| Compound | Space group | System | Theory | Remark | Result |
|---|---|---|---|---|---|
| Ta(CO)3 on Si-terminated TaSi2(10-12) | - | - | optB88-vdW//rev-vdW-DF2 | the same calculation in rev-vdW-DF2 missed its lab check | E_form using solid Ta and CH4, H2O and H2 gases as references 3.86 eV |
| a-TiO2 with a surface OH coverage of 4.1 per nm² | - | reaction O-[C6H11]* + Hf(NMe2)4 → O-Hf(NMe2)3* + [C6H11]NMe2 (Hf(NMe2)4 = tetrakis(dimethylamido)hafnium) at a full inhibitor layer of 3-hexyne (bound by hexyne + H* → C6H11*; 2.7 per nm²), in-plane cell area 1.46 nm², pressure of the gas 10 Pa | transition-state theory on optB88-vdW//r2SCAN+rVV10 | not checked against measurements; one patch of a glass that a learned potential made; with estimated vibrations | log10 of the first-order rate constant for reaction of the adsorbed species, in s⁻¹, at 250 °C 0.3 |
| low-k organosilicate glass (SiCOH) with a 2:3 CH3:Si ratio (Si27C18O45H54 supercell) | - | reaction Si-O + H2 → Si-H + H-O of one molecule with one Si-O bond, transition state for one representative 1.64 Å bond, attacked Si coordinated to 3 O and 1 C, leaving O coordinated to 2 Si at 138° to that bond | r2SCAN+rVV10 | the glass is a bond-switching model | net Bader charge of the silicon atom under attack 3.08 e; net atomic charge of the leaving O from Bader analysis -1.55 e; net atomic charge of the molecule's attacking H from Bader analysis -0.62 e; Bader charge q(H) of the transferred atom 0.58 e |
| gallium vacancy in the vicinity of the interface between a pseudomorphic Al0.5Ga0.5N layer and GaN(0001) | - | 6.0 Å from interface 2 into the Al0.5Ga0.5N facing the N-polar (000-1) face of GaN, bonded to 4 N | HISS | one site in one model; a metastable level in HSE06; the defect moves or rebonds away from this site; the same calculation in HSE06 missed its lab check | +3/+2 trap level above the GaN valence band edge 1.15 eV |
| amorphous InGaZnO4 (a-InGaZnO4) | - | Ga atom (bonded to 4 O; 3.64 Å from the defect) at interstitial H (charge -1; as a hydroxyl; nearest metals Zn at 2.2 Å, Ga at 2.2 Å, Ga at 2.6 Å, Zn at 2.8 Å and In at 3.1 Å) | DFT (r2SCAN) | such values missed their lab check; a learned potential made the glass; metals trap two of the electrons, and in HSE06 such forms are almost never as stable as charge +1; includes a lasting rearrangement of the glass | ⁷¹Ga quadrupole coupling constant (C_Q) 6.7 MHz; asymmetry ηQ of the quadrupole coupling tensor 0.63 |
| diamond cubic Si | Fd-3m | interstitial Hf, charge +2, spin 1, about C3v symmetry, nucleus: Si with 4 Si at 2.33 to 2.52 Å and 1 Hf at 2.52 Å, 2.52 Å from the atom with the most spin, mean of 3 alike | hybrid DFT (HSE06) | the ground state is unsure; the isotropic part lacks core polarization | ²⁹Si a_iso -8.99 MHz; ²⁹Si dipolar hyperfine coupling T (A∥ = a_iso + 2T) -1.32 MHz |
| amorphous In-Ga-Zn oxide (In:Ga:Zn = 2:1:1) | - | Ga atom (with a share of the trapped electrons; neighbours O at 1.89, 1.93, 2.01 and 2.31 Å; nearest metal Zn at 2.73 Å; 1.78 Å from the defect) at an O vacancy (charge 0; the missing O was bonded to 1 In, 1 Ga and 2 Zn; nearest metals In at 1.5 Å, Ga at 1.8 Å, Zn at 1.8 Å, Zn at 2.8 Å and Ga at 3.7 Å) | DFT (r2SCAN) | such values missed their lab check; a learned potential made the glass | ⁷¹Ga quadrupole coupling constant (C_Q) 18.5 MHz; asymmetry ηQ of the quadrupole coupling tensor 0.64 |
| aqueous conversion of [Ni(C6H8N3O2)(H2O)3]⁺ (octahedral, triplet, ligand bound by 1 amine N, 1 carboxyl O and 1 ring N, protonated at ring N) to [Ni(C6H8N3O2)(H2O)2]⁺ (square pyramidal, triplet, ligand bound by 1 amine N, 1 carboxyl O and 1 ring N, protonated at ring N) | - | balanced by liquid water; ligand, in any protonation state: L-histidinate | PBE0-D3(BJ)/SMD//B3LYP-D4 with no outer waters | not checked against measurements | ΔG°(25 °C) 18.7 kJ/mol |
| Al(CH3CH(CH2)CH3)2(EtCp) adsorbed on Al/Ir-terminated IrAl(110) | - | - | rev-vdW-DF2 | - | ΔZPVE on adsorption -0.06 eV; q_ads (Bader) 0.05 e; adsorption-induced work function change at a coverage of one adsorbate per 1.79 nm² -0.89 eV; maximum harmonic vibrational wavenumber of the adsorbate 3069 1/cm |
| a-Al2O3 with a surface OH coverage of 7.2 per nm² | - | tricarbonyl(trimethylenemethane)ruthenium adsorbed on a full inhibitor layer of ethanol (bound by EtOH + OH* → C2H5O* + H2O; 5.4 per nm²), less one molecule per cell,, in-plane cell area 1.11 nm², pressure of the gas 10 Pa | transition-state theory on r2SCAN+rVV10 | not checked against measurements; one patch of a glass that a learned potential made; the slab has a lower form; with estimated vibrations | log10 θ_mol,eq (fractional, non-reactive) at 250 °C -7.2 |
| amorphous In2O3 (a-In2O3) | - | In atom (with a share of the trapped electrons; neighbours O at 2.12, 2.19, 2.21 and 2.30 Å; nearest metal In at 2.99 Å; 3.92 Å from the defect) at interstitial H (charge -1; as a hydroxyl; nearest metals In at 2.6 Å, In at 2.7 Å, In at 2.7 Å, In at 3.2 Å and In at 3.2 Å) | HSE06 ΔSCF on r2SCAN geometries | not checked against measurements; a learned potential made the glass; it may ionize in a larger cell; metals trap two of the electrons, and in HSE06 such forms are almost never as stable as charge +1; includes a lasting rearrangement of the glass; without the cell's charged background, about 0.2 eV higher per unit of positive charge | ΔBE(In 3d) relative to the In mean in the defect-free film -0.65 eV |
| gas-phase reaction MoCl(NMe2)4 → Mo(NMe2)4 + Cl | - | - | PBE0-D3(BJ) | the functionals disagree widely | bond dissociation enthalpy at 298 K 294.2 kJ/mol; reaction entropy at a temperature of 298 K and a pressure of 1 bar 116 J/(mol K) |